Computed values

| Formula | System | Method | Remark | Result |
|---|---|---|---|---|
| aqueous ligand substitution [HfF(OH)3(H2O)2] + HF → [HfF2(OH)2(H2O)2] + H2O | - | LC-ωPBE-D3(BJ)/SMD//B3LYP-D4 with no outer waters | not checked against measurements, and ωB97M-V/SMD's mean absolute error on binding constants is 8.1 log units | common logarithm of the reaction equilibrium constant at 25 °C 11.6 |
| the aqueous equilibrium [TaO(OH)3(H2O)2] + NH3 ⇌ [TaO(NH3)(OH)3(H2O)] + H2O | - | ωB97M-V/SMD//B3LYP-D4 with no outer waters | not checked against measurements, and ωB97M-V/SMD's mean absolute error on binding constants is 8.1 log units | common logarithm of the reaction equilibrium constant at 25 °C 4.1; ΔrG⦵(25 °C) -23.4 kJ/mol |
| complexation of aqueous Sn(OH)4(H2O)2 by C2H2O4 to form Sn(C2O4)(OH)2(H2O)2 plus 2 H2O | ligand, in any protonation state: oxalate | LC-ωPBE-D3(BJ)/SMD//B3LYP-D4 with no outer waters | not checked against measurements, and ωB97M-V/SMD's mean absolute error on binding constants is 8.1 log units | common logarithm of the reaction equilibrium constant at 25 °C 11.6 |
| reaction [HfF5(OH)]²⁻ + HF ⇌ [HfF6]²⁻ + H2O in aqueous solution | - | PBE0-D3(BJ)/SMD//B3LYP-D4 with 12 explicit outer waters | not checked against measurements, and ωB97M-V/SMD's mean absolute error on binding constants is 1.8 log units | common logarithm of the reaction equilibrium constant at 25 °C 6.2 |
| aqueous ligand substitution [MoF6(OH)]⁻ + HF → [MoF7]⁻ + H2O | - | DLPNO-CCSD(T)/CBS//B3LYP-D4 plus ωB97M-V/SMD solvation with no outer waters | not checked against measurements, and ωB97M-V/SMD's mean absolute error on binding constants is 8.1 log units | common logarithm of the reaction equilibrium constant at 25 °C -0.3 |
| aqueous ligand substitution [BF3(OH)]⁻ + HF → [BF4]⁻ + H2O | - | ωB97M-V/SMD//B3LYP-D4 with 12 explicit outer waters plus a DLPNO-CCSD(T) correction found without them | not checked against measurements, and ωB97M-V/SMD's mean absolute error on binding constants is 1.8 log units | common logarithm of the reaction equilibrium constant at 25 °C 3.3 |
| aqueous ligand substitution [VO2(OH)2]⁻ + H3PO4 → [VO2(H2PO4)(OH)]⁻ + H2O | ligand, in any protonation state: phosphate | r²SCAN-D4/SMD//B3LYP-D4 with 12 explicit outer waters | not checked against measurements, and ωB97M-V/SMD's mean absolute error on binding constants is 1.8 log units | common logarithm of the reaction equilibrium constant at 25 °C 1.3 |
| aqueous ligand substitution [SiO(OH)3]⁻ + H4SiO4 → [Si(H2SiO4)(OH)3]⁻ + H2O | ligand, in any protonation state: silicate | r²SCAN-D4/SMD//B3LYP-D4 with no outer waters | not checked against measurements, and ωB97M-V/SMD's mean absolute error on binding constants is 8.1 log units | common logarithm of the reaction equilibrium constant at 25 °C 3.6 |
| complexation of aqueous TaO(OH)3(H2O)2 by C2H2O4 to form Ta(C2O4)(OH)3(H2O) plus 2 H2O | ligand, in any protonation state: oxalate | LC-ωPBE-D3(BJ)/SMD//B3LYP-D4 with no outer waters | not checked against measurements, and ωB97M-V/SMD's mean absolute error on binding constants is 8.1 log units | common logarithm of the reaction equilibrium constant at 25 °C 14.5 |
| aqueous ligand substitution [Ti(OH)4(H2O)2] + CH2O2 → [TiO(CHO2)(OH)(H2O)3] + H2O | ligand, in any protonation state: formate | r²SCAN-D4/SMD//B3LYP-D4 with no outer waters | not checked against measurements, and ωB97M-V/SMD's mean absolute error on binding constants is 8.1 log units | common logarithm of the reaction equilibrium constant at 25 °C 2.6 |
| 1:1 complex formation in water (Sb(OH)3 + H4SiO4 ⇄ Sb(H3SiO4)(OH)2(H2O)) | ligand, in any protonation state: silicate | ωB97M-V/SMD//B3LYP-D4 with 12 explicit outer waters plus a DLPNO-CCSD(T) correction found without them | not checked against measurements, and ωB97M-V/SMD's mean absolute error on binding constants is 1.8 log units | common logarithm of the reaction equilibrium constant at 25 °C -1.5 |
| 1:1 complex formation in water (Sb(OH)3 + C2H4O2 ⇄ Sb(C2H3O2)(OH)2(H2O)) | ligand, in any protonation state: acetate | LC-ωPBE-D3(BJ)/SMD//B3LYP-D4 with no outer waters | not checked against measurements, and ωB97M-V/SMD's mean absolute error on binding constants is 8.1 log units | common logarithm of the reaction equilibrium constant at 25 °C -2.1 |
| the aqueous equilibrium [WO2(OH)2(H2O)2] + C4H6O5 ⇌ [WO(C4H4O5)(OH)2] + 3 H2O | ligand, in any protonation state: L-malate | PBE0-D3(BJ)/SMD//B3LYP-D4 with 12 explicit outer waters | not checked against measurements, and ωB97M-V/SMD's mean absolute error on binding constants is 1.8 log units | common logarithm of the reaction equilibrium constant at 25 °C 6.5 |
| aqueous ligand substitution [Si(C3H3O4)(OH)3(H2O)] + C3H4O4 → [Si(C3H2O4)(C3H3O4)(OH)(H2O)2] + H2O | ligand, in any protonation state: malonate | r²SCAN-D4/SMD//B3LYP-D4 with 12 explicit outer waters | not checked against measurements, and ωB97M-V/SMD's mean absolute error on binding constants is 1.8 log units | common logarithm of the reaction equilibrium constant at 25 °C -1.9 |
| aqueous ligand substitution [MoO2F2(H2O)2] + HF → [MoOF3(OH)(H2O)] + H2O | - | ωB97M-V/SMD//B3LYP-D4 with no outer waters | not checked against measurements, and ωB97M-V/SMD's mean absolute error on binding constants is 8.1 log units | common logarithm of the reaction equilibrium constant at 25 °C -3.0; ΔrG⦵(25 °C) 17.0 kJ/mol |
| aqueous ligand substitution [AsO2(OH)2]⁻ + H4SiO4 → [AsO2(H3SiO4)(OH)]⁻ + H2O | ligand, in any protonation state: silicate | LC-ωPBE-D3(BJ)/SMD//B3LYP-D4 with no outer waters | not checked against measurements, and ωB97M-V/SMD's mean absolute error on binding constants is 8.1 log units | common logarithm of the reaction equilibrium constant at 25 °C -0.2 |
| aqueous ligand substitution [TeO(OH)5]⁻ + H3PO4 → [Te(HPO4)(OH)5]⁻ + H2O | ligand, in any protonation state: phosphate | ωB97M-V/C-PCM//B3LYP-D4 with no outer waters | not checked against measurements, and ωB97M-V/SMD's mean absolute error on binding constants is 8.1 log units | common logarithm of the reaction equilibrium constant at 25 °C 8.8 |
| aqueous equilibrium [MoO3(OH)]⁻ + C4H6O6 ⇌ [MoO2(C4H4O6)(OH)(H2O)]⁻ | ligand, in any protonation state: L-tartrate | r²SCAN-D4/SMD//B3LYP-D4 with no outer waters | not checked against measurements, and ωB97M-V/SMD's mean absolute error on binding constants is 8.1 log units | common logarithm of the reaction equilibrium constant at 25 °C 4.2 |
| reaction of [Sb(OH)3] with H⁺ and Cl⁻ in water to give [SbCl(OH)2] and H2O | - | ωB97M-V/SMD//B3LYP-D4 with no outer waters and a literature proton hydration energy | not checked against measurements, and ωB97M-V/SMD's mean absolute error on binding constants is 8.1 log units | common logarithm of the reaction equilibrium constant at 25 °C 5.9; ΔrG⦵(25 °C) -33.8 kJ/mol |
| reaction [Hf(OH)6]²⁻ + C2H5NO2 ⇌ [Hf(C2H4NO2)(OH)5]²⁻ + H2O in aqueous solution | ligand, in any protonation state: glycinate | ωB97M-V/SMD//B3LYP-D4 with 12 explicit outer waters plus a DLPNO-CCSD(T) correction found without them | not checked against measurements, and ωB97M-V/SMD's mean absolute error on binding constants is 1.8 log units; a structure keeps a stray imaginary mode | common logarithm of the reaction equilibrium constant at 25 °C 3.8 |
| complexation of aqueous NbO(OH)3(H2O)2 by C3H4O4 to form NbO(C3H2O4)(OH)(H2O)2 plus 2 H2O | ligand, in any protonation state: malonate | DLPNO-CCSD(T)/CBS//B3LYP-D4 plus ωB97M-V/SMD solvation with no outer waters | not checked against measurements, and ωB97M-V/SMD's mean absolute error on binding constants is 8.1 log units | common logarithm of the reaction equilibrium constant at 25 °C 4.7 |
| 1:1 complex formation in water (Sb(OH)3 + HF ⇄ SbF(OH)2(H2O)) | - | PBE0-D3(BJ)/SMD//B3LYP-D4 with no outer waters | not checked against measurements, and ωB97M-V/SMD's mean absolute error on binding constants is 8.1 log units | common logarithm of the reaction equilibrium constant at 25 °C 4.8 |
| the aqueous equilibrium [TiF(OH)(H2O)4]²⁺ + HF ⇌ [TiF2(H2O)4]²⁺ + H2O | - | ωB97M-V/SMD//B3LYP-D4 with 12 explicit outer waters plus a DLPNO-CCSD(T) correction found without them | not checked against measurements, and ωB97M-V/SMD's mean absolute error on binding constants is 1.8 log units; a structure keeps a stray imaginary mode | common logarithm of the reaction equilibrium constant at 25 °C -0.4 |
| the aqueous equilibrium [SnF2(OH)4]²⁻ + HF ⇌ [SnF3(OH)3]²⁻ + H2O | - | r²SCAN-D4/SMD//B3LYP-D4 with 12 explicit outer waters | not checked against measurements, and ωB97M-V/SMD's mean absolute error on binding constants is 1.8 log units | common logarithm of the reaction equilibrium constant at 25 °C 4.6 |